Zn6S5Se (Pm), neutral sulfur vacancy (site 4 of 5), 24 atoms/cell
functional: r2SCAN+SOC
calculated widest gap in the density of states around EF: 1.643 eV
calculated energy gap between occupied and unoccupied states: 1.643 eV

Ga2CuLiSe4 (I-42m)
functional: HSE06
calculated widest gap in the density of states around EF: 1.602 eV
calculated energy gap between occupied and unoccupied states: 1.602 eV

In5CsS8 (C2/m), chlorine-for-sulfur substitution (site 3 of 4), 6.25% Cl doping
functional: N12
calculated widest gap in the density of states around EF: 1.341 eV
calculated energy gap between occupied and unoccupied states: 0.000 eV

Pb8S3Se3Te2 (Pm), tin-for-lead substitution (site 1 of 8), substituted fraction x = 1/16
functional: HSE06
calculated widest gap in the density of states around EF: 0.763 eV
calculated energy gap between occupied and unoccupied states: 0.763 eV

BiCaO2I (Cmcm), sulfur-for-oxygen substitution, substituted fraction x = 1/12
functional: r2SCAN+D3(BJ)-ATM
calculated widest gap in the density of states around EF: 3.169 eV
calculated energy gap between occupied and unoccupied states: 3.169 eV

nickel tantalate (P4_2/mnm), tellurium-for-tantalum substitution, substituted fraction x = 1/8
functional: HSE06
remark: doubtful: the moment doesn't fit the electron count, so bands are partly filled on this k-mesh
calculated widest gap in the density of states around EF: 2.244 eV
calculated energy gap between occupied and unoccupied states: 0.000 eV
total magnetic moment per cell: 8 Bohr magnetons
maximum site-projected spin moment: 1.755 Bohr magnetons

Pb8S5SeTe2 (P2/m), neutral selenium-on-lead antisite defect (next to 4 S and 2 Te), 32 atoms/cell
functional: HISS
calculated widest gap in the density of states around EF: 1.102 eV
calculated energy gap between occupied and unoccupied states: 1.102 eV

Cr5CsS8 (C2/m), chlorine-for-sulfur substitution (site 1 of 4), 12.5% Cl doping
functional: HSE06
remark: not the ground state
calculated widest gap in the density of states around EF: 0.656 eV
calculated energy gap between occupied and unoccupied states: 0.000 eV
total magnetic moment per cell: 16 Bohr magnetons
maximum site-projected spin moment: 3.465 Bohr magnetons